{"compound": "BaPdPbSi2", "space_group": "I4mm", "method": "SevenNet-l3i5 (machine-learned potential)", "remark": "without LO-TO splitting", "highest Γ-point phonon frequency [cm-1]": 280}
{"compound": "Ga₂CuAgSe₄", "space_group": "I4̄2m, No. 121", "method": "DFT-PBEsol", "E_f [eV per atom]": -0.4}